Simulation summary

According to r²SCAN+rVV10, hexagonal AlN (10-10) with a cubic MgAu (110) overlayer has a shortest distance across the interface of 2.14 Å and an interface dipole barrier of -0.124 eV.
According to r²SCAN+rVV10, trigonal CaO2H2 (0001) with a cubic Au (111) overlayer has a shortest distance across the interface of 2.35 Å and an interface dipole barrier of 0.924 eV.
At the r²SCAN+rVV10 level, cubic ZnS (110) with a cubic FeRh (110) overlayer shows a shortest distance across the interface of 2.35 Å and an interface dipole barrier of 0.247 eV.
At the r²SCAN+rVV10 level, Pm-3m SrMg(100) on Fm-3m SrS(100) shows a shortest distance across the interface of 2.56 Å and an interface dipole barrier of 1.21 eV.
According to r²SCAN+rVV10, cubic SiGe (110) with a W (110) (Pm-3n) overlayer has a shortest distance across the interface of 2.41 Å and an interface dipole barrier of -0.858 eV.
According to r²SCAN+rVV10, trigonal MgBr2 (0001) with a hexagonal Co (0001) overlayer has a shortest distance across the interface of 2.93 Å and an interface dipole barrier of 1.38 eV.
At the r²SCAN+rVV10 level, P6/mmm LaZn5(11-21) on F-43m BeS(100) shows a shortest distance across the interface of 2.34 Å and an interface dipole barrier of -0.329 eV.
At the r²SCAN+rVV10 level, rhombohedral Al2O3 (11-23) with a cubic K (100) overlayer shows a shortest distance across the interface of 2.48 Å and an interface dipole barrier of -1.31 eV.
At the r²SCAN+rVV10 level, monoclinic LuTaO4 (010) with a cubic Pt (110) overlayer shows a shortest distance across the interface of 2.07 Å and an interface dipole barrier of 0.464 eV.
At the r²SCAN+rVV10 level, cubic BAs (110) with a hexagonal Os (0001) overlayer shows a shortest distance across the interface of 2.22 Å and an interface dipole barrier of 0.440 eV.
At the r²SCAN+rVV10 level, orthorhombic PbZrO3 (100) with a cubic ScNi2 (110) overlayer shows a shortest distance across the interface of 1.99 Å and an interface dipole barrier of 1.41 eV.
According to r²SCAN+rVV10, rhombohedral Al2O3 (0001) with a hexagonal Nb2GaC (0001) overlayer has a shortest distance across the interface of 2.59 Å and an interface dipole barrier of 1.65 eV.
At the r²SCAN+rVV10 level, I4/mcm CoSn2(110) on C2/c ZnSiO3(100) shows a shortest distance across the interface of 2.23 Å and an interface dipole barrier of 0.498 eV.
At the r²SCAN+rVV10 level, hexagonal AlN (0001)A with a cubic Na (111) overlayer, lattice match 3 shows a shortest distance across the interface of 2.29 Å.
According to r²SCAN+rVV10, hexagonal AlN (10-10) with a hexagonal Cd (0001) overlayer has a shortest distance across the interface of 2.28 Å and an interface dipole barrier of -0.00799 eV.
According to r²SCAN+rVV10, hexagonal K3Sb (0001) with a cubic YPt2 (110) overlayer, lattice match 2 has a shortest distance across the interface of 2.62 Å and an interface dipole barrier of 3.25 eV.